Formula; Case; Method; Remark; Result
hcp Ru(0001) / 3.1 O atoms per nm² / CsCl-type RuAl(110) junction; listed from the bottom up, matched at 15:8 surface cells, strained by up to 2%, close-packed rows parallel; PBEsol + Landauer transport; "the same calculation in r2SCAN missed its lab check on sharp joins of pure metals; an idealized interface"; "specific resistance 1.30 fΩ m²; ⟨R⟩ for electrons impinging from the bottom Ru lead 69.4 %; mean reflection probability, electrons incident from upper RuAl 62.8 %; Landauer–Büttiker conductance per unit area 0.5066 ×10¹⁵ S/m²"
hcp Ru(0001) / D513 Pd2Al3(11-20) junction; listed from the bottom up, matched at 12:2 surface cells, strained by up to 2.4%, close-packed rows parallel; LAK + Landauer transport; "the same calculation in r2SCAN missed its lab check on sharp joins of pure metals; an idealized interface"; "specific resistance 2.35 fΩ m²; ⟨R⟩ for electrons impinging from the bottom Ru lead 83.4 %; mean reflection probability, electrons incident from upper Pd2Al3 48.2 %; Landauer–Büttiker conductance per unit area 0.2800 ×10¹⁵ S/m²"
fcc Rh(111) / 1 atomic plane of bcc Ta(110) / fcc Rh(111) junction; listed from the bottom up, matched at 11:9:11 surface cells, strained by up to 0.4%, each crystal's close-packed rows turned from the last one's by 5° then 5°, the two leads twinned; r2SCAN + Landauer transport; "this method missed its lab check on sharp joins of pure metals; an idealized interface; it has moments that may be an artifact"; "specific resistance 1.01 fΩ m²; mean reflection coefficient for electrons 69.0 %; Landauer–Büttiker conductance per unit area 0.6826 ×10¹⁵ S/m²"
hcp Ru(0001) / 1 atomic plane of hcp Ti(0001) / hcp Ru(0001) junction; listed from the bottom up, matched at 16:13:16 surface cells, strained by up to 1.5%, each crystal's close-packed rows turned from the last one's by 14° then 14°; PBEsol + Landauer transport; "the same calculation in r2SCAN missed its lab check on sharp joins of pure metals; an idealized interface"; "specific resistance 0.838 fΩ m²; mean reflection coefficient for electrons 58.4 %; Landauer–Büttiker conductance per unit area 0.6972 ×10¹⁵ S/m²"
the fcc Ir(111) / 4 atomic planes of bcc Mo(110) / fcc Ir(111) junction; listed from the bottom up, matched at 15:14:15 surface cells, strained by up to 1.4%, each crystal's close-packed rows turned from the last one's by 11° then 11°, the two leads aligned; PBEsol + Landauer transport; "the same calculation in r2SCAN missed its lab check on sharp joins of pure metals; an idealized interface"; "specific resistance 1.57 fΩ m²; mean reflection coefficient for electrons 75.0 %; Landauer–Büttiker conductance per unit area 0.4774 ×10¹⁵ S/m²"
Σ11 (441)/(-2-25)[1-10] asymmetric tilt grain boundary in bcc Ta; -; LAK + Landauer transport; "the same calculation in r2SCAN missed its lab check; may depend on the cell's size"; "specific resistance 1.02 fΩ m²; electron reflection coefficient R (mean), (441) side incidence 62.3 %; electron reflection coefficient R (mean), (-2-25) side incidence 62.7 %; Landauer–Büttiker conductance per unit area 0.6147 ×10¹⁵ S/m²"
the Σ75 (7-51)[11-2] symmetric tilt grain boundary in bcc Mo; -; PBEsol + Landauer transport; the same calculation in r2SCAN missed its lab check; "specific resistance 0.657 fΩ m²; mean reflection coefficient for electrons 44.6 %; Landauer–Büttiker conductance per unit area 0.6783 ×10¹⁵ S/m²"
Co substituting for Si at the asymmetric 61.9° grain boundary (1 -5 5)/(-7 -1 1) (Σ17) in fluorite CoSi2; lowest arrangement found, 3.96 antisite atoms per nm²; r2SCAN + Landauer transport; "this method missed its lab check on pure metals' clean boundaries; may depend on the cell's size; without spin, though a magnetic state lies lower; may not be converged"; "specific resistance 3.30 fΩ m²; electron reflection coefficient R (mean), (1 -5 5) side incidence 72.6 %; electron reflection coefficient R (mean), (-7 -1 1) side incidence 72.3 %; Landauer–Büttiker conductance per unit area 0.2196 ×10¹⁵ S/m²"
bcc molybdenum (110) junction with an approximately 4 Å thick melt-quenched Mo2O5 film at the interface; the lowest in energy of 3 small samples, listed from the bottom up, close-packed rows parallel; r2SCAN + Landauer transport; "this method missed its lab check on sharp joins of pure metals; a learned potential made the glass; the film has reacted with the leads"; "specific resistance 3.15 fΩ m²; mean reflection coefficient for electrons 78.5 %; Landauer–Büttiker conductance per unit area 0.2492 ×10¹⁵ S/m²"
the fcc Cu(111) / 3 C atoms per nm² / fcc Cu(111) junction; listed from the bottom up, close-packed rows parallel, the two leads aligned; PBEsol + Landauer transport; "the same calculation in r2SCAN missed its lab check on sharp joins of pure metals; an idealized interface"; "specific resistance 0.303 fΩ m²; mean reflection coefficient for electrons 25.2 %; Landauer–Büttiker conductance per unit area 0.8335 ×10¹⁵ S/m²"
face-centred cubic Rh(001) / O / face-centred cubic Rh(001) stack with O at 6.9 × 10¹⁴ cm⁻²; listed from the bottom up, close-packed rows parallel; r2SCAN + Landauer transport; "this method missed its lab check on sharp joins of pure metals; an idealized interface; a lower structure may exist"; "specific resistance 0.314 fΩ m²; mean reflection coefficient for electrons 42.7 %; Landauer–Büttiker conductance per unit area 1.357 ×10¹⁵ S/m²"
the bcc Mo(110) / C54 TiSi2(001) junction; listed from the bottom up, matched at 11:4 surface cells, strained by up to 2%, each crystal's close-packed rows turned from the last one's by 12°, with a the shortest axis and c the longest; PBEsol + Landauer transport; "the same calculation in r2SCAN missed its lab check on sharp joins of pure metals; an idealized interface"; "specific resistance 1.72 fΩ m²; ⟨R⟩ for electrons impinging from the bottom Mo lead 72.7 %; mean reflection probability, electrons incident from upper TiSi2 38.8 %; Landauer–Büttiker conductance per unit area 0.3247 ×10¹⁵ S/m²"
asymmetric 44.4° grain boundary (1 -11 5)/(-1 -1 1) (Σ21) in fcc Ir; -; r2SCAN + Landauer transport; this method missed its lab check; "specific resistance 0.632 fΩ m²; electron reflection coefficient R (mean), (1 -11 5) side incidence 57.2 %; electron reflection coefficient R (mean), (-1 -1 1) side incidence 53.5 %; Landauer–Büttiker conductance per unit area 0.8757 ×10¹⁵ S/m²"
superlattice intrinsic stacking fault on (1 1 1) with displacement vector 1/3[-1 -1 2] in L12 Al3Sc; -; LAK + Landauer transport; the same calculation in r2SCAN missed its lab check on pure metals' clean boundaries; "specific resistance 0.626 fΩ m²; mean reflection coefficient for electrons 25.4 %; Landauer–Büttiker conductance per unit area 0.4058 ×10¹⁵ S/m²"
the Σ3 (771)/(113)[1-10] asymmetric tilt grain boundary in fcc Ag; -; LAK + Landauer transport; the same calculation in r2SCAN missed its lab check; "specific resistance 0.0877 fΩ m²; electron reflection coefficient R (mean), (771) side incidence 9.00 %; electron reflection coefficient R (mean), (113) side incidence 5.46 %; Landauer–Büttiker conductance per unit area 0.8248 ×10¹⁵ S/m²"
hcp Ti(0001) / L12 Al3Sc(111) junction; listed from the bottom up, matched at 4:1 surface cells, strained by up to 0.8%, close-packed rows parallel; LAK + Landauer transport; "the same calculation in r2SCAN missed its lab check on sharp joins of pure metals; an idealized interface; may not be converged"; "specific resistance 8.81 fΩ m²; ⟨R⟩ for electrons impinging from the bottom Ti lead 85.3 %; mean reflection probability, electrons incident from upper Al3Sc 82.4 %; Landauer–Büttiker conductance per unit area 0.09517 ×10¹⁵ S/m²"
boundary in a bicrystal of WC-type MoP twinned on (41-52); -; PBEsol + Landauer transport; the same calculation in r2SCAN missed its lab check on pure metals' clean boundaries; "specific resistance 2.55 fΩ m²; mean reflection coefficient for electrons 62.3 %; Landauer–Büttiker conductance per unit area 0.2444 ×10¹⁵ S/m²"
Σ57 (445)[1-10] symmetric tilt grain boundary in CsCl-type RhAl; -; r2SCAN + Landauer transport; "this method missed its lab check on pure metals' clean boundaries; a lower structure may exist; may not be converged"; "specific resistance 2.94 fΩ m²; mean reflection coefficient for electrons 55.3 %; Landauer–Büttiker conductance per unit area 0.1878 ×10¹⁵ S/m²"
asymmetric grain boundary in FeB-type TiSi with boundary planes (-1 -1 0) and (1 4 -3) and a misorientation angle of 93°; -; r2SCAN + Landauer transport; "this method missed its lab check on pure metals' clean boundaries; a lower structure may exist"; "specific resistance 5.71 fΩ m²; electron reflection coefficient R (mean), (-1 -1 0) side incidence 58.1 %; electron reflection coefficient R (mean), (1 4 -3) side incidence 58.7 %; Landauer–Büttiker conductance per unit area 0.1023 ×10¹⁵ S/m²"
Ru(0001)/NiAl(110) contact with hcp Ru below and CsCl-type NiAl above; listed from the bottom up, matched at 13:7 surface cells, strained by up to 1.1%, close-packed rows parallel; PBEsol + Landauer transport; "the same calculation in r2SCAN missed its lab check on sharp joins of pure metals; an idealized interface"; "specific resistance 1.30 fΩ m²; ⟨R⟩ for electrons impinging from the bottom Ru lead 71.5 %; mean reflection probability, electrons incident from upper NiAl 53.6 %; Landauer–Büttiker conductance per unit area 0.4795 ×10¹⁵ S/m²"
heterostructure of two (110)-oriented body-centered cubic molybdenum leads separated by 4 atomic planes of (001)-oriented TiN in the rock-salt structure; listed from the bottom up, matched at 7:5:7 surface cells, strained by up to 2.6%, each crystal's close-packed rows turned from the last one's by 9° then 9°; PBEsol + Landauer transport; "the same calculation in r2SCAN missed its lab check on sharp joins of pure metals; an idealized interface"; "specific resistance 1.66 fΩ m²; mean reflection coefficient for electrons 67.5 %; Landauer–Büttiker conductance per unit area 0.4055 ×10¹⁵ S/m²"
the fcc Cu(001) / 4 atomic planes of rock-salt TiN(001) / fcc Cu(001) junction; listed from the bottom up, matched at 13:10:13 surface cells, strained by up to 2.4%, each crystal's close-packed rows turned from the last one's by 15° then 15°; PBEsol + Landauer transport; "the same calculation in r2SCAN missed its lab check on sharp joins of pure metals; an idealized interface"; "specific resistance 2.08 fΩ m²; mean reflection coefficient for electrons 69.7 %; Landauer–Büttiker conductance per unit area 0.3350 ×10¹⁵ S/m²"
Σ13 (431)[-111] symmetric tilt grain boundary in CsCl-type IrAl; -; PBEsol + Landauer transport; "the same calculation in r2SCAN missed its lab check on pure metals' clean boundaries; may not be converged"; "specific resistance 9.02 fΩ m²; mean reflection coefficient for electrons 74.7 %; Landauer–Büttiker conductance per unit area 0.08279 ×10¹⁵ S/m²"
[1-100] symmetric tilt grain boundary with boundary plane (22-41) in hcp Os; -; r2SCAN + Landauer transport; this method missed its lab check; "specific resistance 0.735 fΩ m²; mean reflection coefficient for electrons 47.0 %; Landauer–Büttiker conductance per unit area 0.6392 ×10¹⁵ S/m²"